Simulation summary

monoclinic AgGa(SO₄)₂ (001) surface in #12 by DFT (r2SCAN) → surface energy 0.3 J/m^2
CuCdGaS3 in C2221 by hybrid DFT (HSE06) → theoretical minimum direct band gap 1.93 eV
orthorhombic Mn₂FeSn₃ in #65 by r2SCAN+DMFT at 600 K with a fixed double counting, paramagnetic, with an assumed rate for phonons → ρ(T = 600 K) calculated within DMFT 225 μΩ-cm, thermoelectric power calculated within DMFT at 600 K -11.4 μV K⁻¹
NiO in Fm-3m by r2SCAN+U (remark: without scattering by spins) → a-axis lattice thermal conductivity κ_lat at 300 K (r2SCAN+U, phonon BTE) 41.95 W/(m·K), b-axis lattice thermal conductivity κl at T = 300 K from Boltzmann transport theory at the r²SCAN+U level 41.95 W/(m·K), c-axis lattice thermal conductivity at 300 K from the Boltzmann transport equation with r2SCAN+U 41.95 W/(m·K), largest principal value of the r2SCAN+U BTE lattice thermal conductivity tensor at 300 K 41.95 W/(m·K), average lattice thermal conductivity of the isotopically pure crystal at 300 K (BTE, r2SCAN+U) 43.63 W/(m·K) [measured: thermal conductivity 45 W/(m K) (298 K), thermal conductivity 0.37 W/(cm K), or 37 W/(m K) (single crystal, 310 K)]